Simulation summary

With MACE-MPA-0 (machine-learned potential), we obtain for Ni5Cu4Ge2Sb in P3m1 (remark: doubtful: the cells may differ in a second way, such as a distortion that only some of them made, so their differences needn't come from the stated change) a second-order elastic constant C11 of 214.3 GPa, a second-order elastic constant C12 of 145.4 GPa, a second-order elastic constant C13 of 95.54 GPa, a second-order elastic constant C33 of 213.9 GPa and a second-order elastic constant C44 of 23.88 GPa.
With PET-OMat-S (machine-learned potential), we obtain for CoPt4Cu3 in I4/mmm a compression modulus of 186 GPa.
Calculations on Al2B6N5P3 in P3m1 (-1% uniaxial strain along [1-100]) with r2SCAN0 yield a theoretical smallest valence-to-conduction band gap at the same k-point of 2.627 eV and a median optical transition energy of 9.383 eV.
Calculations on In2AlPAs2 in P3m1 (under 1.5 GPa pressure) with HSE yield an average volume per atom of 25.0 Å^3/atom.